compound & functional & remark & activation energy along the proposed path, from the adsorbed reactant [eV] & barrier along the proposed path, relative to the gas-phase reactant [eV] \\
\hline
Ni(CO)₄(ads) → Ni(CO)₃(ads) + CO(ads) on NiAl(100) with Al termination & r2SCAN+rVV10//rev-vdW-DF2 & the same calculation in rev-vdW-DF2 missed its lab check; it probably has a faster way to split; no saddle, as the path falls straight to the products & 0.05 & -2.38 \\